Calculated properties

With r2SCAN+rVV10, we obtain for Ag2MgSiSe4 in I-4 a static relative permittivity of 8.6.